First-principles data

Crystal	Space group	Method	Remark	Result
LiAl<sub>2</sub>VN<sub>4</sub>	No. 65	DFT-r2SCAN	-	magnetization M 0.00 μ_B/atom
Ti<sub>2</sub>ReC<sub>3</sub> (20-21)	No. 194	DFT-r2SCAN	perhaps lowered by a distortion	surface energy 2.55 J m-2